Calculated properties

HSE06 (on a learned potential's structures, which DFT didn't relax again where its forces were small, with any size correction from that potential's own relaxations, and in HSE06's lattice) run on Li2PtO3 [C2/m], ion: O, by: vacancy, charge: 0, directions: 1 (remark: here with no correction for the supercell's size) finished: migration barrier for O by vacancies in a neutral cell along the easiest path, by HSE06 = 3.29 eV